With MGGAC, we obtain for CS2 (P42/mnm) (at 1 GPa) (remark: doubtful) a harmonic mean of the directional hole effective masses of 0.917 m_0.
With r2SCAN+D3(BJ), we obtain for CI3F (Pnma, No. 62) (remark: doubtful) a harmonic mean of the directional hole effective masses of 1.407 m_0.
Calculations on ZnAl2Se4 (R-3m, No. 166) (+3% biaxial strain in the (0001) plane) with r2SCAN+D4 yield a harmonic mean of the directional hole effective masses of 0.781 m_0.
Calculations on BiInO3 (Pna21, No. 33) with PBEsol (remark: doubtful) yield a harmonic mean of the directional hole effective masses of 2.513 m_0.
With WC, we obtain for CsIrS2 (P63/mmc, No. 194) a harmonic mean of the directional hole effective masses of 0.816 m_0.
Calculations on SrCu2GeSe4 (P3221, No. 154) with PBEsol yield a harmonic mean of the directional hole effective masses of 0.185 m_0 and a median optical excitation energy of 3.411 eV.
Calculations on C6H10F6N2Si (P2/c, No. 13) (at 2 GPa) with HSE06+D3 (remark: doubtful) yield a harmonic mean of the directional hole effective masses of 4.361 m_0.
Calculations on Sb2TeO6 (Ccce, No. 68) with TASK yield a harmonic mean of the directional hole effective masses of 1.437 m_0 and a median optical excitation energy of 6.941 eV.
Calculations on Sb2InSe4Cl (C2/m, No. 12) with PBEsol (remark: doubtful) yield a harmonic mean of the directional hole effective masses of 0.694 m_0.
With HSE06, we obtain for orthorhombic WO3 (Pbcn, No. 60) (-1% biaxial strain in the (001) plane) (remark: doubtful) a harmonic mean of the directional hole effective masses of 1.696 m_0.
With PBEsol, we obtain for ordered Ba0.75Sr0.25NiO2 (Imm2, No. 44) (-1% uniaxial strain along [001]) (remark: doubtful) a harmonic mean of the directional hole effective masses of 1.187 m_0.
With r2SCAN+rVV10+SOC, we obtain for ZrTeClI (R3m, No. 160) a harmonic mean of the directional hole effective masses of 0.778 m_0.
Calculations on CuBS2 (P21) (+0.75% uniaxial strain along [001]) with r2SCAN (remark: doubtful: two programs disagree under PBEsol) yield a harmonic mean of the directional hole effective masses of 1.521 m_0.
With BLYP, we obtain for CdZrN2 (P3m1) (on the lattice of ZnZrN2) a harmonic mean of the directional hole effective masses of 0.473 m_0.
Calculations on Ca2LaCuSe4 (Cmmm, No. 65) with PBEsol (remark: doubtful) yield a harmonic mean of the directional hole effective masses of 0.628 m_0.
With r2SCAN, we obtain for Sc6UO12 (R-3) (remark: doubtful) a harmonic mean of the directional hole effective masses of 2.190 m_0.